- Co2TaSn (Fm-3m, No. 225), double counting: fixed, bands: r2scan, kelvin: 600: r2SCAN+DMFT at 600 K with a fixed double counting (remark: with mostly assumed scattering) κe(600 K) from paramagnetic DMFT 13.6 W/mK
- Ni3Sn (P63/mmc, No. 194), double counting: fixed, bands: r2scan, kelvin: 600: r2SCAN+DMFT at 600 K with a fixed double counting (remark: with mostly assumed scattering) κe(600 K) from paramagnetic DMFT 36.0 W/mK
- VMn5Al2Si10 (P2, No. 3), double counting: fixed, bands: r2scan, kelvin: 600: r2SCAN+DMFT at 600 K with a fixed double counting (remark: with mostly assumed scattering) κe(600 K) from paramagnetic DMFT 3.1 W/mK
- YCoGe (P4/nmm, No. 129), double counting: fixed, bands: r2scan, kelvin: 600: r2SCAN+DMFT at 600 K with a fixed double counting (remark: with mostly assumed scattering) κe(600 K) from paramagnetic DMFT 14.7 W/mK
- Co5CdIn10 (Pm, No. 6): r2SCAN+DMFT at 600 K with a fixed double counting (remark: with mostly assumed scattering) κe(600 K) from paramagnetic DMFT 8.8 W/mK
- VO (Pm-3m, No. 221), double counting: following, bands: r2scan, kelvin: 600: r2SCAN+DMFT at 600 K (remark: with mostly assumed scattering) κe(600 K) from paramagnetic DMFT 23.6 W/mK
- TiVFe4Si2 (P4/mmm, No. 123), double counting: fixed, bands: r2scan, kelvin: 600: r2SCAN+DMFT at 600 K with a fixed double counting (remark: with mostly assumed scattering) κe(600 K) from paramagnetic DMFT 6.7 W/mK
- SrLaRh2O6 (Pmn21, No. 31), double counting: following, bands: r2scan, kelvin: 600: r2SCAN+DMFT at 600 K (remark: with mostly assumed scattering) κe(600 K) from paramagnetic DMFT 2.7 W/mK